{"formula": "amorphous ternary oxide containing gallium and zinc in a mole ratio of 1 to 1", "case": "O atom (bonded to 2 Ga and 1 Zn; 2.92 Å from the defect) at an O vacancy holding one H (charge +1; as H on metal; the missing O was bonded to 2 Ga and 1 Zn; nearest metals Ga at 1.8 Å, Zn at 2.0 Å, Ga at 3.1 Å, Ga at 3.5 Å and Zn at 3.6 Å)", "xc": "r2SCAN", "remark": "not checked against measurements; a learned potential made the glass; without the cell's charged background, about 0.2 eV higher per unit of positive charge; with the core hole its sign may differ", "O 1s binding energy shift in the initial-state approximation, relative to the O mean in the pristine film [eV]": 0.03, "O 1s binding energy shift in the initial-state approximation, relative to the same atom without the defect [eV]": 0.08}
{"formula": "In-Ga-Zn oxide (amorphous, 3:2:1 metal atomic ratio)", "case": "O atom (bonded to 3 In and 1 Zn; 2.49 Å from the defect) at an O vacancy (charge 0; the missing O was bonded to 4 In; nearest metals In at 1.7 Å, In at 2.1 Å, In at 2.1 Å, In at 2.3 Å and Ga at 3.3 Å)", "xc": "r2SCAN", "remark": "not checked against measurements; a learned potential made the glass; with the core hole its sign may differ", "O 1s binding energy shift in the initial-state approximation, relative to the O mean in the pristine film [eV]": 0.31, "O 1s binding energy shift in the initial-state approximation, relative to the same atom without the defect [eV]": 0.51}
{"formula": "underdense amorphous InGaZnO₄ of density 4.75 g/cm³", "case": "O atom (bonded to 2 Ga and 1 Zn; 1.80 Å from the defect) at an O vacancy (charge +2; the missing O was bonded to 2 Ga and 2 Zn; nearest metals Ga at 1.7 Å, Zn at 2.1 Å, Ga at 2.5 Å, Zn at 2.7 Å and Ga at 3.1 Å)", "xc": "r2SCAN", "remark": "not checked against measurements; a learned potential made the glass; includes a lasting rearrangement of the glass; without the cell's charged background, about 0.2 eV higher per unit of positive charge; with the core hole its sign may differ", "O 1s binding energy shift in the initial-state approximation, relative to the O mean in the pristine film [eV]": 0.51, "O 1s binding energy shift in the initial-state approximation, relative to the same atom without the defect [eV]": 0.04}